Computed values

exchange reaction SiBr<sub>4</sub>(g) + AlH<sub>3</sub>(g) → SiHBr<sub>3</sub>(g) + AlH<sub>2</sub>Br(g)
functional: transition-state theory with Eckart tunneling on ωB97M-V//ωB97X-D3(BJ)
remark: not checked against measurements; overstated, as the saddle lies below the reactants
log10 of the rate constant in cm³ molecule⁻¹ s⁻¹ (100 °C, high-pressure limit): -14.7
log10 of the rate constant in cm³ molecule⁻¹ s⁻¹ (200 °C, high-pressure limit): -14.4
log10 of the rate constant in cm³ molecule⁻¹ s⁻¹ (300 °C, high-pressure limit): -14.2
log10 of the rate constant in cm³ molecule⁻¹ s⁻¹ (400 °C, high-pressure limit): -14.0